Simulation summary

1. reaction Ni(tmeda)Cl2* + Al* → Ni(tmeda)Cl* + AlCl* on Al/Ni-terminated NiAl(110), tmeda: tetramethylethylenediamine: RPBE//rev-vdW-DF2 (remark: this method puts whole depositions too far uphill) ΔrE for separately adsorbed species -1.99 eV
2. single gas-phase pair of neutral Ti and Se atoms, classical trajectories on the repulsive branch of the lowest potential curve found, Se impinging on stationary Ti, laboratory impact energy: scalar-relativistic r2SCAN (remark: not checked against measurements) elastic stopping cross section at 265 eV 484 eV Å², elastic stopping cross section at 795 eV 882 eV Å², elastic stopping cross section at 2650 eV 1460 eV Å², elastic stopping cross section at 7949 eV 2190 eV Å²
3. AlN (wurtzite), Ca content 33.3% and V content 16.7% of cation sites, fully relaxed, single Al24Ca16V8N48 SQS: r2SCAN+rVV10 longitudinal bulk acoustic wave velocity along the c axis, open circuit 7.78 km s⁻¹
4. electron-induced dipolar dissociation (DD) of an isolated Rh(NO) molecule into Rh⁺ and [NO]⁻: PBE0-D3(BJ)//ωB97X-D3(BJ) (remark: not checked against measurements; an atom's spin-orbit lowering may be too small) thermochemical threshold Eth(0 K) 9.75 eV
5. Ru(CO)3⁺ + F + 2e⁻ channel in electron ionization of gaseous RuF(CO)3: r2SCAN-D4//ωB97X-D3(BJ) (remark: not checked against measurements) thermochemical threshold Eth(0 K) 11.95 eV
6. C6H14NO4⁺ dissolved in water, singlet, protonated at alcohol O ×2, amine N and carboxyl O; ligand, in any protonation state: bicinate: B3LYP-D4/C-PCM with 12 explicit outer waters mean H-bond count with outer waters (solute as donor) 3.7, avg. no. of H-bonds accepted from outer H₂O 4.3
7. Mo(110)-(2×1)-O (0.5 ML, threefold hollow sites) after adsorption of 14.3 Cl atoms/nm², periodic surface cell, 1.12 nm² in area: r2SCAN+rVV10 (remark: a rebuilt layer, which a real surface needn't reach) nbb,broken per simulation cell 32
8. α-quartz silica (P3_221, no. 154), aluminum-arsenic pair (AlSi–AsSi), charge -1, spin 1/2, about C1 symmetry, nucleus: O with 1 Si at 1.61 Å and 1 As at 1.75 Å, 1.75 Å from the atom with the most spin: DFT-HSE06 (remark: this charge is never the stable one) isotropic ¹⁷O HFCC -29.7 MHz, ¹⁷O anisotropic hfi parameter (A∥ − a)/2 -7.43 MHz, e²qQ/h for ¹⁷O -7.56 MHz, EFG asymmetry (Vxx − Vyy)/Vzz 0.36, spin-up minus spin-down electron count in the atom's Voronoi cell 0.041 electrons, local s-channel spin population (PAW-sphere projection) 0.003 electrons